DFT results

Within r2SCAN, the (001) face of RuSeTe [Pbca, no. 61] is found to have an E_surf of 0.8 J/m2.

Within r²SCAN+rVV10, ZnAlSe2 [P-3m1] is found to have a volume per atom of 24 A^3/atom.

Interstitial H in ZnBe3Te4 [P3m1] was studied in the study of a defect (r²SCAN+rVV10, against HSE06's band edges), where its mid-gap defect formation energy in the most favourable chemical-potential limit equals 1.18 eV.

Al2SnSe4 [C2/c] was studied in r²SCAN+rVV10, where its ΔHf equals -0.8 eV/atom.

ScZrC [Imma] was studied in r2SCAN, where its magnetic moment equals 0.0 μ_B/atom.

Within r2SCAN, Al2MgP4Sn [I-4, no. 82] is found to have a magnetic moment of 0.0 μ_B/atom.

HgSbAs [R3m] was studied in r²SCAN+D4, where its sliding barrier ΔE_slide equals 2.97 meV/Å^2 and its sliding energy barrier (higher value if there are two interlayer gaps) equals 2.97 meV/Å^2.

anticotunnite Li2O was studied in r2SCAN, where its magnetic moment equals 0.0 μ_B/atom.